r2SCAN gives SrCa2Au2 [#127] a bandgap calculated with spin–orbit coupling (SOC) of 0.00 eV.